First-principles data

compound, symmetry, theory, remark, formation energy from the elements [eV atom⁻¹], experiment
TiVCN, P3m1, PET-OMat-S (machine-learned potential), -, -0.78, -
TiAgCuAl, P4mm, PBE, -, -0.16, -
NaLi₂Y₃S₆, C2/m, PET-OMAD-S (machine-learned potential), -, -1.91, -
ordered In₀.₅Ga₀.₅N, R3m, PET-OMAD-S (machine-learned potential), -, -0.24, -
Cs3LiF4, Pm-3m, PBEsol, -, -2.48, -
InScAl₂N₄, I-4, PBEsol, -, -1.15, -
B2 VMn, -, MACE-MPA-0 (machine-learned potential), -, -0.32, -
TiNbCN, P3m1, AM05, doubtful: it includes the strain energy of another functional's geometry, -0.79, -
fluorite-type PtGa₂, -, r2SCAN, -, -0.63, -
NbW, Pm-3m, LDA, -, -0.06, -
TiTaC, P3m1, PET-OMat-S (machine-learned potential), -, -0.64, -
chalcopyrite-type ZnGeP₂, -, PBEsol, -, -0.21, formation enthalpy -96.7 kJ/mol